[LDA] Cs2CdSe2O6 (space group R-3m, no. 166), constrained to the Rb2CdSe2O6 lattice: ε_s = 7
[r2SCAN] zinc-blende GaP (space group F-43m): ε_s = 11 [experimental value: static permittivity = 11.1 (cubic)]
[r2SCAN] HfSe2 (space group P2_1/c, no. 14), -1% (100) biaxial strain (remark: doubtful): ε_s = 22 [experimental value: unstrained HfSe2 (CdI2 type, P-3m1): static permittivity = 38.2 (in the basal plane, 298 K, infrared reflectance)]
[PBEsol] BaSrTi2O6 (space group P4mm), on the lattice of SrPbTi2O6: ε_s = 216 [experimental value: unstrained Ba0.5Sr0.5TiO3 (alloy, Pm-3m): static permittivity = 1908 (at 1 kHz)]
[PBEsol] Ba2SnZrO6 (space group P4/mmm, no. 123): ε_s = 34
[PBEsol] SrZrO3 (space group Imma, no. 74): ε_s = 43 [experimental value: SrZrO3 (Pnma): static permittivity = 30 (ceramic, at 11 GHz)]
[PBEsol] ZrSiO4 (space group Cmmm, no. 65): ε_s = 28 [experimental value: ZrSiO4 (phase not stated): static permittivity = 12 (293 K)]
[PBEsol] Li2PNO2 (space group Cmc21), +3% biaxial strain in the (010) plane, other dimensions held: ε_s = 7
[PBE] MgSe (space group R3m): ε_s = 7
[PBE+D3(BJ)] rock-salt NaH, uniaxial strain ε = -1.2% along [001]: ε_s = 9
[PBEsol] ordered Sn0.5Si0.5O2 (space group Cmmm, no. 65), (001)-plane biaxial strain: +2%, cell clamped out of plane: ε_s = 14
[r2SCAN] ordered Sc0.5In0.5N (space group R-3m, no. 166), uniaxial strain ε = +1.5% along [0001]: ε_s = 42
[PBE] CdZn2Te3 (space group P3m1, no. 156), uniaxial strain ε = +1% along [1-100] (remark: doubtful): ε_s = 13
[PBEsol] Cd2ZnS2Se (space group Imm2, no. 44), uniaxial strain ε = -3.6% along [010] (remark: doubtful): ε_s = 10
[LDA] NaBiTi2O6 (space group P4mm), +1.5% biaxial strain in the (001) plane, other dimensions held: ε_s = 103 [experimental value: unstrained Bi0.5Na0.5TiO3 (alloy, rhombohedral perovskite, R3c): static permittivity = 525 (ceramic, at 1 MHz)]
[PBE] InAl3P2As2 (space group Pm), +2.4% biaxial strain in the (001) plane (remark: doubtful): ε_s = 13
[PBEsol] Sc2GaAlO6 (space group R3, no. 146): ε_s = 17
[r2SCAN] α-NaAlO2: ε_s = 8
[r2SCAN] TiSi2O6 (space group C2), +1% biaxial strain in the (100) plane: ε_s = 5
[PBE] ordered Ge0.5Si0.5O2 (space group Cmmm, no. 65), [001]–[010] shear strain: +1.5%: ε_s = 13
[PBEsol+D3(BJ)] w-BN, +3% strain along [0001], no Poisson relaxation: ε_s = 7 [experimental value: unstrained BN (phase not stated): static permittivity = 7.1 (298 K, from infrared measurement)]
[PBEsol] ordered Ge0.25Si0.75O2 (space group Cmmm, no. 65), (001)-plane biaxial strain: +1%, cell clamped out of plane: ε_s = 12
[PBEsol] LaAlO3 (space group Imma, no. 74), [100]–[010] shear strain: +2.25%: ε_s = 26 [experimental value: unstrained LaAlO3 (phase not stated): static permittivity = 25 (at microwave frequencies)]
[PBE] cubic BaZrO3 (space group Pm-3m), at 3 GPa (remark: doubtful): ε_s = 68 [experimental value: BaZrO3 (cubic perovskite, Pm-3m) at ambient pressure: static permittivity = 43]